Ga–Sb oxidation by Br2(aq) in GaSb modeled as the Ga(OH)2(H2O)-SbH2 cluster, microsolvated by 3 additional H2O, c(etchant) = 1 mol/L, oxidation in multiple steps / LC-ωPBE-D3(BJ)/SMD//B3LYP-D4 (remark: this method missed its lab check; in ωB97M-V/SMD it lies below a neighboring minimum, so is no barrier from that side; includes the metal's uptake of water; the metal may hold too few waters) / Gibbs free energy of TS3 (Ga-Sb bond cleavage) relative to the separated reactants at 25 °C: -213.1 kJ mol⁻¹